1. Zr2V3Ru (P63/mmc), 99Ru Mössbauer spectrum: DFT (r2SCAN) isomer shift (IS) at the Ru site relative to Ru metal 0.34 mm/s, signed quadrupole coupling constant (QCC) of Ru 0.76 mm/s, Vzz(Ru) 9.79 ×10²¹ V/m², η of the EFG at Ru 0.01
2. CaNd2Po4 (P2/m): r2SCAN+rVV10 electron DOS effective mass 0.52 m0, effective density of states at the conduction band edge at 300 K 9.5e+18 cm^-3, energy separation to the next conduction band 0.05 eV, mh 0.48 m0, DOS effective mass m*_DOS (holes) 0.63 m0, valence band effective density of states Nv at 300 K 1.3e+19 cm^-3